| Compound | Symmetry | Case | Functional | Remark | Result |
|---|---|---|---|---|---|
| wurtzite CdS | P63mc | In on Cd's site | r²SCAN+rVV10 | - | distance from the In atom to its nearest neighbour, S (charge +1) 2.46 Å; displacement of the In atom from the lattice site (charge +1) 0.01 Å |
| 2H-WS2 | P63/mmc, #194 | substitutional In on the W site (InW) | r²SCAN+rVV10 | this charge state isn't settled | distance from the In atom to its nearest neighbour, S (charge -1) 2.54 Å; displacement of the In atom from the lattice site (charge -1) 0.04 Å |